Simulation summary

Crystal; Space group; System; Theory; Remark; Computed E_g (direct) [eV]; expt.
orthorhombic InGa3PAs3; Pmm2, No. 25; -; DFT-PBE; -; 0.168; -
NaInTe2; I4/mcm; -; DFT-PBE; -; 0.770; -
trigonal GaAlN2; P3m1, No. 156; -; WC; -; 2.820; -
monoclinic InP2N3; Cm, No. 8; -; DFT-PBEsol; -; 0.515; -
trigonal In2GaAlN4; P3m1, No. 156; at a pressure of 6 GPa; DFT (LDA); -; 0.659; -
InY3Al2N6; Cm; -; HSE06@PBE; -; 2.463; -
tetragonal SnSi3Ge4; P-4m2, No. 115; -0.8% [001] uniaxial strain; HSE06@PBE; doubtful: the step to a band edge, which was taken from another method's bands, may not hold here; 0.865; -
monoclinic Sc3GaN4; C2/m, No. 12; at a pressure of 6 GPa; LAK; -; 1.907; -
rhombohedral RbLaAsCl; R3m, No. 160; -; DFT-PBE; -; 1.768; -
hexagonal Mg2LaTe3F; P-6m2, No. 187; ε_biax = +1.6% in the (0001) plane; PBE0@PBE; -; 3.244; -
monoclinic LiPS3; C2/m, No. 12; +1% [010] uniaxial strain; DFT-PBEsol; -; 2.070; -
tetragonal MgTiO3; I4/mcm, No. 140; lattice fixed to that of MgHfO3; rVV10; -; 1.927; unstrained MgTiO3 (R-3): band gap = 3.7 eV (298 K)